Simulation summary

NiB (010) on monoclinic Al2O3 (100) by r2SCAN+rVV10 with HSE06 band edges (remark: this method failed a lab check: a barrier's change between two metals on one substrate) -> n-SBH 2.63 eV, p-SBH 4.00 eV
Ru (0001) coating on Ca-terminated CaSnO3 (010) by r2SCAN+rVV10 with HSE06 band edges -> n-SBH 0.612 eV
hexagonal Co (10-10) on NdOBr (001) by r2SCAN+rVV10 with HSE06 band edges (remark: this method failed a lab check: a barrier's change between two metals on one substrate; 4f levels left out) -> n-SBH 1.42 eV, p-SBH 4.08 eV
Ni(111) on SrMoO4(112) (scheelite structure) by r2SCAN+rVV10 with HSE06 band edges -> n-SBH 0.977 eV
Pm-3m BaNbO3(100) on Fm-3m NaF(100) by r2SCAN+rVV10 with HSE06 band edges (remark: this method failed a lab check: a barrier's change between two metals on one substrate) -> n-SBH 1.78 eV, p-SBH 7.06 eV
TiAl (110) on Li3Sb (100), fit 2 by r2SCAN+rVV10 with HSE06 band edges (remark: this method failed a lab check: a barrier's change between two metals on one substrate) -> n-SBH 0.169 eV, p-SBH 0.859 eV
Tm (0001) on hexagonal GaN (10-10) by r2SCAN+rVV10 with HSE06 band edges (remark: this method failed a lab check: a barrier's change between two metals on one substrate; 4f levels left out) -> n-SBH 0.364 eV, p-SBH 2.84 eV
In/GaP (110) by r2SCAN with HSE06 band edges (remark: this method failed a lab check: a barrier's change between two contacts on one III–V crystal; this method failed a lab check: a barrier's change between two nitrides or other such compounds on Si or Ge) -> n-SBH 1.59 eV, p-SBH 0.642 eV [observed: In on GaP: Schottky barrier for holes = 1.04 eV ((110) face, laterally homogeneous, image-force corrected, I/V)]
R-3m Bi4Se3(0001) on Pnma MoO3(100) by r2SCAN+rVV10 with HSE06 band edges (remark: this method failed a lab check: a barrier's change between two metals on one substrate) -> n-SBH 0.279 eV, p-SBH 2.92 eV
CoGe2 (110) on cubic CuI (110) by r2SCAN+rVV10 with HSE06 band edges (remark: this method failed a lab check: a barrier's change between two metals on one substrate) -> n-SBH 1.96 eV, p-SBH 0.597 eV
ZrSiS (001) on tetragonal ZrO2 (001) by r2SCAN+rVV10 with HSE06 band edges (remark: this method failed a lab check: a barrier's change between two metals on one substrate) -> n-SBH 1.18 eV, p-SBH 4.51 eV
Gd/ZnSe (001) by r2SCAN with HSE06 band edges (remark: this method failed a lab check: a barrier's change between two contacts on one III–V crystal; this method failed a lab check: a barrier's change between two nitrides or other such compounds on Si or Ge; 4f levels left out) -> n-SBH 0.362 eV, p-SBH 1.93 eV
Os (0001) coating on LiTaO3 (10−10) by r2SCAN+rVV10 with HSE06 band edges -> n-SBH 1.64 eV
NbPd3 (101) on hexagonal BN (0001) by r2SCAN+rVV10 with HSE06 band edges (remark: this method failed a lab check: a barrier's change between two metals on one substrate) -> n-SBH 1.84 eV, p-SBH 3.67 eV
Fm-3m Au(111) on Pbcm PbO(100) by r2SCAN+rVV10 with HSE06 band edges (remark: this method failed a lab check: a barrier's change between two metals on one substrate) -> n-SBH 1.23 eV, p-SBH 1.67 eV
Be (0001) coating on BeO (11−20) by r2SCAN+rVV10 with HSE06 band edges -> n-SBH 5.15 eV
Pt (111) on GaSb (111)A, fit 3 by r2SCAN+rVV10 with HSE06 band edges (remark: this method failed a lab check: a barrier's change between two metals on one substrate) -> n-SBH 0.504 eV, p-SBH 0.111 eV
Pd2Si on InGaAs2(001) by r2SCAN with HSE06 band edges (remark: this method failed a lab check: a barrier's change between two contacts on one III–V crystal; this method failed a lab check: a barrier's change between two nitrides or other such compounds on Si or Ge) -> n-SBH -0.0101 eV, p-SBH 0.529 eV
TaN/CdSe (10-10) by r2SCAN with HSE06 band edges (remark: this method failed a lab check: a barrier's change between two contacts on one III–V crystal; this method failed a lab check: a barrier's change between two nitrides or other such compounds on Si or Ge) -> n-SBH -0.155 eV, p-SBH 1.57 eV
Cu (111) coating on polar orthorhombic hafnia-structured HfO2 (110) by r2SCAN+rVV10 with HSE06 band edges -> n-SBH 2.81 eV
Mo (110) on ScVO4 (110) by r2SCAN+rVV10 with HSE06 band edges (remark: this method failed a lab check: a barrier's change between two metals on one substrate) -> n-SBH 0.484 eV, p-SBH 3.66 eV
monolayer PbI2 on Nb2CS2 by r2SCAN+rVV10 with HSE06 band edges (remark: this method failed a lab check: a barrier's change between two contacts, against spectra) -> n-SBH 1.57 eV, p-SBH 1.02 eV
Re (0001) coating on β-gallia-structured Ga2O3 (100) by r2SCAN+rVV10 with HSE06 band edges -> n-SBH 0.473 eV
NiSb/BeTe (001) by r2SCAN with HSE06 band edges (remark: this method failed a lab check: a barrier's change between two contacts on one III–V crystal; this method failed a lab check: a barrier's change between two nitrides or other such compounds on Si or Ge) -> n-SBH 1.80 eV, p-SBH 0.606 eV